Calculated properties

PET-OMAD-S (machine-learned potential) gives the (10-10) surface of LiAuSn (P63/mmc) (4.1 Å film) a surface energy γ of 1.01 J m-2. PET-OMat-S (machine-learned potential) predicts that the (0 1 0) face of CoFe (Cmmm) (15.9 Å thick) has a surface energy γ of 2.30 J m-2.